DFT results

[PBEsol] Ag3Al4Co4CuNi4 (space group Immm, no. 71): density of states within about 0.4 eV of the Fermi level = 0.884 states/eV per atom, spin polarisation near the Fermi level = -48.90 %, largest spin moment on one atom = 0.870 μB, energy of mixing from AlCoNiCu and AlCoNiAg in the Pmmm structure = 5.324 meV/atom
[LDA] Mg3PtAu2 (space group P4/mmm): density of states within about 0.2 eV of the Fermi level = 0.320 states/eV per atom